Computed values

SOGGA predicts that a (110)-oriented Cr₅Ir surface (P4/mmm, no. 123) (6.0 Å film) (remark: doubtful) has a work function of 5.01 eV.
r²SCAN gives the (010) surface of Nb5TiC6 (C2/m) (9.4 Å film) a work function of 3.75 eV.
r2SCAN+D4 gives the (0001) surface plane of Cu₃Si (tricopper silicide) (P6₃/mmc, no. 194) (6.1 Å film) (remark: doubtful) a work function of 4.93 eV.
r2SCAN+rVV10 predicts that a (100)-oriented Sc₂Mn₂CSi₂ surface (I4/mmm, no. 139) (7.5 Å film) has a work function of 3.83 eV.
HSE predicts that a film with its surfaces parallel to the (001) planes of SrPtIn (about 14 Å thick (on the ordered crystal's own axes), with Au for the outermost Pt) has a work function of 3.52 eV.
r²SCAN predicts that a film with its surfaces parallel to the (100) planes of BaMnFeP₂ (about 8 Å thick, with V for the outermost Mn) (remark: doubtful) has a work function of 3.53 eV.
HISS gives a (112̄0)-oriented IrCo surface (P6̄m2, no. 187) (4.0 Å film) (remark: doubtful) a work function of 4.20 eV.
r2SCAN+SOC predicts that a (110)-oriented Ag₄Cu surface (Pmmm, no. 47) (4.5 Å film) has a work function of 4.59 eV.
GGA-PBEsol predicts that a (001)-oriented Hf₃Ni₂Zn₉ surface (Immm, no. 71) (10.9 Å film) has a work function of 3.78 eV.
r2SCAN+SOC predicts that the (110) surface of V8Ir (I4/mmm) (18.8 Å film) has a work function of 4.86 eV.
vdW-DF-C09 predicts that a (100)-oriented MgPd₅Zn₂ surface (I4/mmm, no. 139) (6.1 Å film) has a work function of 4.56 eV.
GGA-PBEsol gives a (001)-oriented ZrTa₂C₃ surface (I4/mmm, no. 139) (13.5 Å film) a work function of 3.80 eV.